DFT results

PET-OMat-S (machine-learned potential) gives H8Li2TiZn [P-1] (-1.5% uniaxial strain along [001]) (remark: doubtful: it relaxed to a cell whose proportions differ from the given one's by over 8%) a volume of 9.4 Å³ per atom.
r2SCAN gives SrZnO2 (strontium zinc oxide) [Pnma] a mean electron mass of 0.34 electron masses.
PBE gives Ba2O6TiZr [Amm2] (-2% biaxial strain in the (100) plane) a volume of 14.0 Å³ per atom.
PET-MAD-S 1.6 (machine-learned potential) gives MgO3Zn2 [P3m1] (+1.2% biaxial strain in the (0001) plane) a volume of 11.9 Å³ per atom.